First-principles data

When monoclinic NaGaBr3 (space group C2/m) is calculated with vdW-DF3-opt1, the computed min. direct gap is 3.049 eV.